Calculated properties

* Ruddlesden-Popper Ba2SnO4 (I4/mmm), +1.5% biaxial strain in the (110) plane: DFT (PBEsol) lowest zone-centre optic mode frequency (negative when imaginary) 75.66 cm⁻¹, mean electronic dielectric constant ε_∞ 4.378, long-wavelength index of refraction (isotropic average) 2.092
* CdZn5SeTe5 (P3m1), +2.4% biaxial strain in the (11-20) plane, other dimensions held: PET-OMAD-S (machine-learned potential) E_strained − E_unstrained 10.89 meV atom⁻¹, ⟨σ_∥⟩ (tension positive) 2.457 GPa
* InO₃Sc (No. 156), +2.4% (112̄0) biaxial strain: GW (G₀W₀@PBE) calculated bandgap 3.13 eV
* GaN₂Y (No. 141): MS2 (remark: doubtful) direction-averaged hole mass m_h (harmonic mean) 0.559 m₀